Task: estimate the r²SCAN result for a missing Si atom in ZrSi2 (space group #63) (remark: this method missed its lab check on diffusion in compounds).
Answer: migration energy along a 1.37 eV, Qa (E_f + Em), stoichiometric crystal at 300 °C 2.47 eV, migration energy along a, referenced to the lowest-energy metastable state on the migration path 0.87 eV, migration energy along the b axis 1.60 eV, activation energy Q for diffusion ∥ b, defect formation energy plus migration barrier, stoichiometric compound at 300 °C 2.70 eV and c-axis migration barrier 0.37 eV

Q: What does r²SCAN give for diffusion of the Si vacancy along the Σ11 (113)[1-10] symmetric tilt grain boundary in fluorite CoSi2 (remark: not checked against measurements)?
A: The migration activation energy Ea,m parallel to [1-10] is 1.65 eV, the migration activation energy Ea,m parallel to [33-2] is 2.23 eV, the migration barrier along the easiest direction, referenced to bulk is -0.27 eV and the migration barrier in the easiest direction minus the bulk's, plus the segregation energy is -2.04 eV.